Computed values

PdNi2Si4 (10-11) in R-3m, #166, thickness t = 12.6 Å; DFT-r2SCAN; E_vac − EF: 4.9 eV
Bi2InSbTe6 (010) in Imm2, #44, thickness t = 6.3 Å; DFT-PBEsol; E_vac − EF: 4.2 eV
Zr4GeC2As, film with its surfaces parallel to the (11-20) planes, about 8 Å thick, with titanium in place of the outermost zirconium; DFT-r2SCAN (remark: doubtful); E_vac − EF: 3.9 eV
ZrTiN2 (010) in C2/m, #12, thickness t = 7.8 Å; DFT-PBEsol; E_vac − EF: 3.0 eV
PtSeTe (010) in P21/m, #11, thickness t = 5.9 Å; DFT-r2SCAN; E_vac − EF: 5.2 eV
Fe2AgS3, (001) film, about 11 Å thick, with Se for the outermost S; DFT-PBEsol (remark: doubtful); E_vac − EF: 5.1 eV
La2AlSi (010) in Pmc21, #26, thickness t = 6.1 Å; r2SCAN+rVV10+SOC; E_vac − EF: 3.3 eV
MoPtPdNi (110) in P4mm, #99, thickness t = 7.7 Å; HISS+SOC; E_vac − EF: 4.7 eV
Ag4In5, film with its surfaces parallel to the (100) planes, with a thickness of about 10 Å; DFT-HSE06 (remark: doubtful); E_vac − EF: 4.1 eV
MnNi5, film with its surfaces parallel to the (10-10) planes, film thickness ca. 7 Å, Miller–Bravais indices {11-20} in the underlying hexagonal lattice; DFT-r2SCAN; E_vac − EF: 4.1 eV
Pd2NiTe2 (010) in Ibam, #72, thickness t = 5.6 Å; r2SCAN+rVV10; E_vac − EF: 4.7 eV
KAgF3 in Pnma, (100) surface, 9.2 Å film; r2SCAN+rVV10; E_vac − EF: 6.3 eV
Ti2GaC in R3m, (11-20) surface, 4.6 Å film; DFT-PBEsol; E_vac − EF: 3.6 eV
Zr2Ta3Ge4 (010) in P21/c, #14, thickness t = 6.9 Å; DFT-r2SCAN; E_vac − EF: 3.7 eV
AuCu2NiSn2 (100) in C2/m, #12, thickness t = 13.0 Å; r2SCAN+rVV10; E_vac − EF: 4.6 eV
TaNi2Al3 (110) in P4/mmm, #123, thickness t = 4.0 Å; HISS+SOC; E_vac − EF: 4.4 eV